First-principles data

Calculations on Sc7V9O24 [P1] with r²SCAN+U yield a saturation magnetisation μ_0M_s of 0.47 T.
Calculations on ScZn3P3 [P6_3/mmc] with r2SCAN yield an average net Bader charge per Sc atom of 1.74 e, an average net Bader charge per Zn atom of 0.67 e and an average net Bader charge per P atom of -1.25 e.
Calculations on AgPbSeF [P4/nmm] with r2SCAN yield a bandgap pressure coefficient αP of 27.3 meV/GPa, a calculated ∂Eg/∂(ln V) of -1.70 eV, a calculated V(∂Eg^dir/∂V) of -2.25 eV and a bulk modulus of 62.2 GPa.
With r2SCAN, we obtain for Mg3Au4Sn [Im-3m] an Au 5d projected DOS at the Fermi level (states/eV per Au atom) of 0.060, a Sn 5s projected DOS at the Fermi level (states/eV per Sn atom) of 0.13 and a Sn 5p projected DOS at the Fermi level (states/eV per Sn atom) of 0.37.
With r2SCAN, we obtain for Ca3InSn2 [P4/mmm] a density of states at the Fermi energy of 0.39 per eV per atom.
With r2SCAN, we obtain for ZrRh4Zn2Al [P4/mmm] an average Bader volume of Zr of 11.9 Å3, an average Bader volume of Rh of 18.5 Å3, an average Bader volume of Zn of 11.2 Å3 and an average Bader volume of Al of 5.8 Å3.
With HSE06, we obtain for Cu2FeAsO6 [P1] a calculated energy gap of 2.7 eV.
Calculations on LaAu3Si [I4mm] with r2SCAN yield a worst-axis resistivity scaling figure of merit ρ0 × λ of 14.4 ×10⁻¹⁶ Ω m².
Calculations on NaLi2RhCl6 [R3] with r2SCAN yield a r2SCAN band gap without spin-orbit coupling of 2.13 eV.
Calculations on ZrIrPtZn [I-4m2] with r2SCAN yield an EFG Vzz (Zr) of -2.52 ×10²¹ V/m², an EFG asymmetry parameter η at the Zr site of 0.00, a modulus of the zirconium nuclear quadrupole coupling e²Qq/h of 10.7 MHz, a highest ν_NQR(Zr) of 3.22 MHz, an EFG Vzz (Zn) of -0.82 ×10²¹ V/m² and an EFG asymmetry parameter η at the Zn site of 0.00.
Calculations on RbNaZrS3 [C2/c] with r2SCAN yield a r2SCAN band gap without spin-orbit coupling of 2.32 eV.
Calculations on ZnMnO(AsO4) [Pnma] with r²SCAN+U yield a bandgap pressure coefficient αP of -43.8 meV/GPa, a calculated ∂Eg/∂(ln V) of 2.64 eV, a d ln M/d ln V of 0.06 and a bulk modulus of 60.2 GPa.
With r2SCAN, we obtain for TlLaCr2O8 [P4/nnc] an electron effective mass of 3.30 m₀.
With r²SCAN+rVV10, we obtain for C14H10F2N2 [P2_1/c] an electron effective mass of 7.30 m₀.
With r2SCAN, we obtain for PdPt2B [Cmcm] a density of states at the Fermi energy of 0.42 per eV per atom.
With r²SCAN+rVV10, we obtain for Sr3Sc2ZrAs6 [C2/m] an occupation n_3d per Sc atom of 1.7, an occupation n_4d per Zr atom of 2.7, an occupation n_4s per As atom of 1.7, a DOS-weighted average of E − EF over occupied As 4s states of -9.68 eV, an occupation n_4p per As atom of 4.3 and a DOS-weighted average of E − EF over occupied As 4p states of -1.56 eV.